compound; space group; system; functional; remark; heat of formation [eV/atom]
potassium indium diphosphate; C2; -; PBEsol; -; -2.20
ordered Hf0.25Zr0.75C; C2/m; -; r2SCAN; -; -1.10
TaPdGe; P4/nmm; -; PBE; -; -0.20
MoW2ZrN4; P3m1; -; PET-OMAD-S (machine-learned potential); -; -0.72
CoMnBe2; Fm-3m; -; r2SCAN+rVV10; doubtful: it includes the strain energy of another functional's geometry; -0.23
NiPtSi; I-4m2; -; r2SCAN; -; -0.62
Co2PtNi2; R3m; -; r2SCAN; doubtful: it includes the strain energy of another functional's geometry; 0.04
WTa; Cmmm; -; PBE+SOC; -; -0.06
CoFeCaSb2; I-4m2; -; PBE; not the ground state; -0.25
Hf2TiCN2; P-3m1; -; vdW-DF-cx; doubtful: it includes the strain energy of another functional's geometry; -1.81
cubic Laves phase Pd2Ca; -; -; vdW-DF-cx; -; -0.72
Sn4Pt4YLa; P4mm; -; PBE; -; -0.72
IrRhNiAl3; P3m1; -; PBEsol; -; -0.87
AuAgK4P2; C2/m; C2/m chemical order, 33% hetero-pairs; PBEsol; -; -0.41
Sn6SiO8; P6_3mc; -; MACE-MPA-0 (machine-learned potential); -; -1.73
Pb5HgS6; P-6m2; -; PBEsol; -; -0.38
InNdBa2; Fm-3m; -; PBE; -; 0.09
ordered W0.5Mo0.5S2; P-6m2; -; LDA; -; -1.12
HfSi5N8; Pm; -; vdW-DF-cx; doubtful: it includes the strain energy of another functional's geometry; -1.19
In2Ga2AsSb3; R3m; -; MACE-MPA-0 (machine-learned potential); -; -0.16
ordered ZnGe0.25Si0.75As2; P-4; -; r2SCAN; doubtful: it includes the strain energy of another functional's geometry; -0.26
PdPtFe2; Pmmm; -; SevenNet-0 (machine-learned potential); -; -0.17
Sn2VS2Se4; C2/m; -; r2SCAN; doubtful: it includes the strain energy of another functional's geometry; -0.52
CoNi3SiPb3; Pm; -; MACE-MPA-0 (machine-learned potential); doubtful: it relaxed to a cell whose proportions differ from the given one's by over 8%; 0.07